Computed values

When hexagonal ScRh₃B₄ [P6₃/m, no. 176] is calculated with r2SCAN meta-GGA, the lattice parameter a is 7.690 Å and the length of lattice vector c is 3.289 Å.

We ran r2SCAN+D3(BJ) on an ultrathin sheet of monoclinic MgPbBr₄ [P2/m, no. 10] (2 monolayers) and found that its cleavage energy Ecl is 0.19 J/m2.

We ran HSEsol on Nb4NiGa [P4/mcc] and found that its DOS within ~0.4 eV of EF is 0.573 states/eV per atom.

We ran r2SCAN+D3(BJ)-ATM+SOC on W2RuSe4 [P-1] (remark: doubtful: it includes the strain energy of another functional's geometry) and found that its ΔHf is -0.52 eV/atom.